Simulation summary

r²SCAN predicts that a single interstitial Ru atom in a-MgAl2O4 (charge: +1, configurational average over supercells) (remark: a learned potential made the glass) has a QTAIM charge of Ru at the transition state of migration of 0.47 e, a total magnetic moment at the transition state of migration of 3 μB, a distance from Ru to its nearest atom at the transition state of migration of 1.98 Å and a strain energy of the amorphous host at the migration saddle point of 2.82 eV. r²SCAN gives a ruthenium substitutional (Ru_Rh) in Rh in Fm-3m, cubic (supercell, N_sites = 108) a q_Bader(Ru) of 0.23 e, a minimum Ru-Rh distance of 2.68 Å, an off-centre shift of ruthenium relative to its lattice site of 0.00 Å, a CN(Ru) of 12, a defect relaxation volume of -0.2 Å3 and a one-third of the trace of the elastic dipole tensor of -0.3 eV. r²SCAN on r²SCAN+rVV10 geometries predicts that a surface Ru atom (bonded to H and 9 Ru, and to C and Si of the adsorbate; 0.1 Å above the adsorbate-free surface's top heavy atom; one of 2 alike) beside the adsorbed product of the step SiMe3(NMe2) → SiMe3* + NMe2* on bare (0001)-oriented ruthenium surface (surface coverage 0.99 nm⁻²) (remark: the product may have lower forms) has a ground-state partial charge on Ru from Bader analysis of 0.01 e and a net Bader charge of the core-ionized ruthenium atom, core-hole charge included of -0.25 e.